DFT results

compound  space group  system  method  remark  ε(0)  measured
monoclinic Cs₃RbCu₂As₂  Pm, #6  -  r²SCAN  doubtful  12.0  -
PbSnO3  R-3  -  r²SCAN  -  9.3  PbSnO3 (phase not stated): static permittivity = 12 (ceramic, 293 K, at 1 MHz)
trigonal Na₂CdS₂  P3m1, #156  -  GGA-PBEsol  doubtful  11.6  -
HgZn5S6  C222  -  GGA-PBEsol  -  10.4  -
tetragonal Mg₃BeN₂O  P4/mmm, #123  -  GGA-PBEsol  -  12.1  -
tetragonal Sr₃AlO₄F  I4/mcm, #140  -  GGA-PBEsol  -  19.6  -
trigonal Li₂ZrF₆  -  -  r²SCAN+D3(BJ)  -  8.9  -
monoclinic Si₂SSe₃  C2, #5  -  GGA-PBEsol  -  8.8  -
Na2SrGeCl6  R3  -  GGA-PBEsol  -  11.1  -
cubic SrZrF₆  Fm-3m, #225  -  GGA-PBEsol  -  5.4  -
trigonal CaMg₂PAs  P3m1, #156  -  GGA-PBEsol  -  15.4  -
rhombohedral Na₂ScInCl₆  R3, #146  -  GGA-PBEsol  -  10.5  -
monoclinic BeCu₂BrCl₃  Cm, #8  -  GGA-PBEsol  -  5.8  -
hexagonal Ca₃SeC₃  P-6m2, #187  -  GGA-PBEsol  -  17.9  -
rhombohedral KAlSbH  R3m, #160  (0001) biaxial strain, ε∥ = +2%, ε⊥ = 0  r²SCAN  -  9.6  -
monoclinic Na₃In₃Se₄S₂  C2/m, #12  -  r²SCAN  -  14.6  -
orthorhombic Sb₂GeO₅  Cmc2₁, #36  -  r²SCAN  -  24.6  -
tetragonal RbLiCdTe₂  I-4m2, #119  -  GGA-PBEsol  -  11.7  -
cubic CaSiO3 perovskite  Pm-3m  -  GGA-PBEsol  -  21.0  CaSiO3 (wollastonite, P-1): static permittivity = 6
CsIO3  R3m  -  r²SCAN  -  6.4  -
orthorhombic GaAl₂As₃  Cmc2₁, #36  -  GGA-PBEsol  doubtful  12.5  -
orthorhombic Cs₂SiP₂  Ibam, #72  -  r²SCAN  -  9.4  -
tetragonal KNaLiVS₄  I-4, #82  -  r²SCAN  -  9.3  -
monoclinic Na₂Li₂HfO₄  C2/m, #12  -  r²SCAN  -  10.2  -